[r²SCAN] Sn3Rh2CoMg3 (P-62m, no. 189): Co-site μ_spin magnitude (incl. SOC) = 0.88 Bohr magnetons, total spin moment (SOC included) = 0.68 μB per formula unit
[r²SCAN+U+rVV10] FeHgCl2 (C2/m, no. 12): electron band mass = 2.10 m_e
[r²SCAN] RuFe2Ta3 (P4/mmm, no. 123): average Bader volume of Ta = 14.4 Å3, average Bader volume of Fe = 13.9 Å3, average Bader volume of Ru = 18.2 Å3
[r²SCAN] Ni2YSrP2 (P-3m1, no. 164): bulk modulus = 105 GPa
[r²SCAN] Ba2MgGa (Cmcm): shortest Mg–Ga distance = 2.85 Å, shortest Ba–Ga distance = 3.60 Å
[r²SCAN] CaYRh2As2 (P-3m1): unscreened plasma energy of the conduction electrons = 5.17 eV, lowest unscreened intraband plasma energy over electric-field directions = 2.57 eV, energy of the lowest plasmon mode = 15.84 eV, Q_LSP (−ε′/ε″) at 633 nm = 0.03, solar absorptance of an opaque sample = 42 %, visible light transmission (VLT) through a 10 nm film = 43 %
[r²SCAN] VPbTlO5 (C2/c, no. 15): ΔE(VB1–VB2) = 0.16 eV
[r²SCAN] InAg2Sr2 (C2/c, no. 15): interband contribution to ε2 at 0.5 eV = 76, interband contribution to ε2 at 0.75 eV = 49, interband contribution to ε2 at 1 eV = 39, interband contribution to ε2 at 1.25 eV = 28, interband contribution to ε2 at 1.5 eV = 21, interband contribution to ε2 at 2 eV = 12
[r²SCAN+U] RbNaPuBr6 (P-31c): ΔE_hull = 14 meV per atom, crystal density = 3.88 g/cc
[r²SCAN] Ni3Co2Fe3 (Immm, no. 71): interband contribution to ε2 at 0.5 eV = 51, interband contribution to ε2 at 0.75 eV = 31, interband contribution to ε2 at 1 eV = 23, interband contribution to ε2 at 1.25 eV = 22, interband contribution to ε2 at 1.5 eV = 25, interband contribution to ε2 at 2 eV = 24
[r²SCAN] AlPd8Se2 (C2/m, no. 12): average partial charge on palladium by Bader partitioning = -0.21 e, average partial charge on aluminum by Bader partitioning = 1.97 e, average partial charge on selenium by Bader partitioning = -0.14 e
[r²SCAN] AgCuNp2O8 (P-1): effective mass of holes at 22° to the ac-plane normal = 4.2 m_e, m* of holes at 22° from the a-axis = 17 m_e
[r²SCAN+rVV10 shifted to the HSE06 gap] AlCa3P3 (P-1, no. 2): n∞ = 2.66, high-frequency dielectric constant = 7.05, index of refraction at 589 nm = 2.99, birefringence in the long-wavelength limit = 0.104, optical birefringence at 589 nm = 0.207, photon energy hν at the 1 per micron onset of direct absorption = 2.56 eV
[r²SCAN shifted to the HSE06 gap] Cu2SrS2 (I4/mmm, no. 139): n∞ = 2.68, high-frequency dielectric constant = 7.16, index of refraction at 589 nm = 3.04, birefringence in the long-wavelength limit = 0.106, optical birefringence at 589 nm = 0.070, photon energy hν at the 1 per micron onset of direct absorption = 2.19 eV
[r²SCAN] SnGa3Ag (P2_1/m, no. 11): average partial charge on silver by Bader partitioning = -0.30 e, average partial charge on gallium by Bader partitioning = 0.05 e, average partial charge on tin by Bader partitioning = 0.16 e
[r²SCAN] Co3Ta (I4/mmm, no. 139): formation energy per atom = -0.05 eV per atom